DFT results

Kr–Nb pair (neutral atoms, isolated), most stable electronic state found within the spin-unrestricted approach; scalar-relativistic LDA (remark: unlike r2SCAN's); net unpaired electron count at an internuclear distance of 0.6 Å: 1; net unpaired electron count at an internuclear distance of 0.7 Å: 1; net unpaired electron count at an internuclear distance of 0.8 Å: 1; net unpaired electron count at an internuclear distance of 1 Å: 1; net unpaired electron count at an internuclear distance of 1.6 Å: 3
C–Sr pair (neutral atoms, isolated), most stable electronic state found within the spin-unrestricted approach; scalar-relativistic LDA (remark: unlike r2SCAN's); net unpaired electron count at an internuclear distance of 2 Å: 2
Mg–Cd pair (neutral atoms, isolated), most stable electronic state found within the spin-unrestricted approach; scalar-relativistic Hartree-Fock (remark: unlike r2SCAN's); net unpaired electron count at an internuclear distance of 1 Å: 4; net unpaired electron count at an internuclear distance of 1.8 Å: 2; net unpaired electron count at an internuclear distance of 2 Å: 2
N–Fe pair (neutral atoms, isolated), most stable electronic state found within the spin-unrestricted approach; scalar-relativistic Hartree-Fock (remark: unlike r2SCAN's); net unpaired electron count at an internuclear distance of 0.2 Å: 3; net unpaired electron count at an internuclear distance of 0.25 Å: 3; net unpaired electron count at an internuclear distance of 0.3 Å: 3; net unpaired electron count at an internuclear distance of 1.1 Å: 3; net unpaired electron count at an internuclear distance of 1.2 Å: 5; net unpaired electron count at an internuclear distance of 1.3 Å: 5
K + K system (two neutral atoms in free space), most stable electronic state found within the spin-unrestricted approach; scalar-relativistic r²SCAN (remark: spin-contaminated, so the true ground state's may differ); net unpaired electron count at an internuclear distance of 0.2 Å: 2; net unpaired electron count at an internuclear distance of 0.5 Å: 0.00; net unpaired electron count at an internuclear distance of 0.6 Å: 0.00; net unpaired electron count at an internuclear distance of 1 Å: 2
Sc–Tl pair (neutral atoms, isolated), most stable electronic state found within the spin-unrestricted approach; scalar-relativistic r²SCAN (remark: spin-contaminated, so the true ground state's may differ); net unpaired electron count at an internuclear distance of 2.2 Å: 2; net unpaired electron count at an internuclear distance of 2.4 Å: 2; net unpaired electron count at an internuclear distance of 2.6 Å: 2
Na–Co pair (neutral atoms, isolated), most stable electronic state found within the spin-unrestricted approach; scalar-relativistic r²SCAN; net unpaired electron count at an internuclear distance of 1.8 Å: 2; net unpaired electron count at an internuclear distance of 2 Å: 2; net unpaired electron count at an internuclear distance of 2.2 Å: 2
an isolated pair of neutral Pd and Hg atoms, lowest electronic state found, spin-unrestricted; scalar-relativistic PBE0 (remark: unlike r2SCAN's); net unpaired electron count at an internuclear distance of 0.5 Å: 2; net unpaired electron count at an internuclear distance of 1 Å: 0.00
an isolated pair of neutral Tc and Cd atoms, lowest electronic state found, spin-unrestricted; scalar-relativistic Hartree-Fock (remark: unlike r2SCAN's); net unpaired electron count at an internuclear distance of 1.8 Å: 5; net unpaired electron count at an internuclear distance of 2 Å: 5
Sr–Sb pair (neutral atoms, isolated), most stable electronic state found within the spin-unrestricted approach; scalar-relativistic LDA (remark: unlike r2SCAN's); net unpaired electron count at an internuclear distance of 0.3 Å: 3
an isolated pair of neutral He and Ba atoms, lowest electronic state found, spin-unrestricted; scalar-relativistic ωB97M-V (remark: unlike r2SCAN's); net unpaired electron count at an internuclear distance of 0.1 Å: 0.00; net unpaired electron count at an internuclear distance of 0.2 Å: 0.00; net unpaired electron count at an internuclear distance of 0.25 Å: 0.00; net unpaired electron count at an internuclear distance of 0.3 Å: 0.00; net unpaired electron count at an internuclear distance of 0.7 Å: 0.00; net unpaired electron count at an internuclear distance of 0.8 Å: 0.00
Rh–In pair (neutral atoms, isolated), most stable electronic state found within the spin-unrestricted approach; scalar-relativistic r²SCAN (remark: spin-contaminated, so the true ground state's may differ); net unpaired electron count at an internuclear distance of 0.35 Å: 2; net unpaired electron count at an internuclear distance of 2 Å: 0.00
an isolated pair of neutral Rb and Lu atoms, lowest electronic state found, spin-unrestricted; scalar-relativistic LDA (remark: unlike r2SCAN's); net unpaired electron count at an internuclear distance of 0.5 Å: 0.00; net unpaired electron count at an internuclear distance of 1.2 Å: 2; net unpaired electron count at an internuclear distance of 1.3 Å: 2; net unpaired electron count at an internuclear distance of 1.4 Å: 2; net unpaired electron count at an internuclear distance of 1.5 Å: 2
Cu–Pd pair (neutral atoms, isolated), most stable electronic state found within the spin-unrestricted approach; scalar-relativistic r²SCAN; net unpaired electron count at an internuclear distance of 2.2 Å: 1
O–Hf pair (neutral atoms, isolated), most stable electronic state found within the spin-unrestricted approach; scalar-relativistic r²SCAN (remark: spin-contaminated, so the true ground state's may differ); net unpaired electron count at an internuclear distance of 0.6 Å: 0.00; net unpaired electron count at an internuclear distance of 0.7 Å: 0.00; net unpaired electron count at an internuclear distance of 0.8 Å: 0.00; net unpaired electron count at an internuclear distance of 1.1 Å: 0.00; net unpaired electron count at an internuclear distance of 1.2 Å: 0.00; net unpaired electron count at an internuclear distance of 1.3 Å: 0.00
Cr–Te pair (neutral atoms, isolated), most stable electronic state found within the spin-unrestricted approach; scalar-relativistic LDA (remark: unlike r2SCAN's); net unpaired electron count at an internuclear distance of 1.6 Å: 2
Li–Ni pair (neutral atoms, isolated), most stable electronic state found within the spin-unrestricted approach; scalar-relativistic r²SCAN; net unpaired electron count at an internuclear distance of 1.3 Å: 1; net unpaired electron count at an internuclear distance of 1.4 Å: 1; net unpaired electron count at an internuclear distance of 1.5 Å: 1; net unpaired electron count at an internuclear distance of 1.6 Å: 1; net unpaired electron count at an internuclear distance of 1.8 Å: 1
an isolated pair of neutral H and Cd atoms, lowest electronic state found, spin-unrestricted; scalar-relativistic r²SCAN; net unpaired electron count at an internuclear distance of 0.6 Å: 1; net unpaired electron count at an internuclear distance of 0.7 Å: 1; net unpaired electron count at an internuclear distance of 0.8 Å: 1; net unpaired electron count at an internuclear distance of 0.9 Å: 1; net unpaired electron count at an internuclear distance of 1 Å: 1; net unpaired electron count at an internuclear distance of 1.1 Å: 1
an isolated pair of neutral Cu and Os atoms, lowest electronic state found, spin-unrestricted; scalar-relativistic Hartree-Fock (remark: unlike r2SCAN's); net unpaired electron count at an internuclear distance of 1.8 Å: 5; net unpaired electron count at an internuclear distance of 2 Å: 5; net unpaired electron count at an internuclear distance of 2.2 Å: 5
B–Ba pair (neutral atoms, isolated), most stable electronic state found within the spin-unrestricted approach; scalar-relativistic r²SCAN; net unpaired electron count at an internuclear distance of 0.45 Å: 1; net unpaired electron count at an internuclear distance of 0.5 Å: 1; net unpaired electron count at an internuclear distance of 0.6 Å: 1; net unpaired electron count at an internuclear distance of 0.7 Å: 1; net unpaired electron count at an internuclear distance of 0.8 Å: 1; net unpaired electron count at an internuclear distance of 0.9 Å: 1
Fe–Re pair (neutral atoms, isolated), most stable electronic state found within the spin-unrestricted approach; scalar-relativistic MP2 (remark: less sure, as one determinant describes the pair poorly; unlike r2SCAN's); net unpaired electron count at an internuclear distance of 1.6 Å: 1
Sc–Hg pair (neutral atoms, isolated), most stable electronic state found within the spin-unrestricted approach; scalar-relativistic r²SCAN; net unpaired electron count at an internuclear distance of 2.2 Å: 3; net unpaired electron count at an internuclear distance of 2.4 Å: 3; net unpaired electron count at an internuclear distance of 2.6 Å: 3
Sr–Y pair (neutral atoms, isolated), most stable electronic state found within the spin-unrestricted approach; scalar-relativistic r²SCAN; net unpaired electron count at an internuclear distance of 1.3 Å: 3; net unpaired electron count at an internuclear distance of 1.4 Å: 3; net unpaired electron count at an internuclear distance of 1.5 Å: 3; net unpaired electron count at an internuclear distance of 1.6 Å: 3; net unpaired electron count at an internuclear distance of 1.8 Å: 3; net unpaired electron count at an internuclear distance of 2 Å: 3
He–La pair (neutral atoms, isolated), most stable electronic state found within the spin-unrestricted approach; scalar-relativistic CCSD(T) (remark: unlike r2SCAN's); net unpaired electron count at an internuclear distance of 2.4 Å: 1; net unpaired electron count at an internuclear distance of 2.6 Å: 1; net unpaired electron count at an internuclear distance of 2.8 Å: 1; net unpaired electron count at an internuclear distance of 3 Å: 1; net unpaired electron count at an internuclear distance of 3.25 Å: 1